DFT results

* tetragonal Ni9Si2Sb [P4/mmm, No. 123], neutral Sb monovacancy (V(Sb)), 48-atom cell, μ_i = μ_i(pure element): HSE06 (remark: doubtful: it includes the strain energy of another functional's geometry) defect formation energy 2.91 eV
* hexagonal Ti4GeC2Bi [P-6m2, No. 187], neutral antisite Ti on the Bi sublattice (Ti(Bi)), 32-atom cell, μ_i = μ_i(pure element): vdW-DF3-opt2 (remark: doubtful) defect formation energy -0.29 eV
* rhombohedral ZrWTi3C5 [R3m, No. 160], neutral C monovacancy (V(C)) (site 1 of 5), 40-atom cell, μ_i = μ_i(pure element): r²SCAN+SOC (remark: doubtful: it includes the strain energy of another functional's geometry) defect formation energy 1.08 eV
* trigonal RuCu3Al6 [P3m1, No. 156], neutral Cu monovacancy (V(Cu)) (site 3 of 3), 40-atom cell, μ_i = μ_i(pure element): r²SCAN+rVV10+SOC (remark: doubtful: it includes the strain energy of another functional's geometry) defect formation energy 1.63 eV
* rhombohedral TiNbC [R3m, No. 160], neutral Ti monovacancy (V(Ti)) (site 2 of 2), 24-atom cell, μ_i = μ_i(pure element): HSE06 (remark: doubtful: it includes the strain energy of another functional's geometry) defect formation energy 4.78 eV
* trigonal Pt3Ni4Ge4 [P3m1, No. 156], neutral Ni monovacancy (V(Ni)) (next to 6 Ge, 3 Ni and 4 Pt), 33-atom cell, μ_i = μ_i(pure element): SevenNet-l3i5 (machine-learned potential) defect formation energy 0.37 eV
* hexagonal Ti4AlGeC2 [P-6m2, No. 187], neutral Al monovacancy (V(Al)), 32-atom cell, μ_i = μ_i(pure element): MACE-MPA-0 (machine-learned potential) defect formation energy 2.43 eV
* monoclinic YSc3Al4N8 [Cm, No. 8], neutral Al monovacancy (V(Al)) (site 4 of 4), 48-atom cell, μ_i = μ_i(pure element): PBEsol (remark: doubtful) defect formation energy 7.33 eV
* monoclinic Ta3TiC3Si [Cm, No. 8], neutral antisite Ti on the Ta sublattice (Ti(Ta)) (site 3 of 3), 24-atom cell, μ_i = μ_i(pure element): PBEsol defect formation energy -0.47 eV
* Ga6Al2N5P3 [Cm], neutral Ga interstitial, 32-atom cell, from the pure elements: r²SCAN defect formation energy 4.67 eV
* hexagonal Ti3VC2 [P63/mmc, No. 194], neutral N in an interstitial position (N(i)), 48-atom cell, μ_i = μ_i(pure element): PBEsol (remark: doubtful: the cells may differ in a second way, such as a distortion that only some of them made, so their differences needn't come from the stated change) defect formation energy -4.28 eV
* triclinic Pb2Cd5Te7 [P1, No. 1], neutral Te monovacancy (V(Te)) (site 1 of 7), 28-atom cell, μ_i = μ_i(pure element): r²SCAN (remark: doubtful: it includes the strain energy of another functional's geometry) defect formation energy 2.29 eV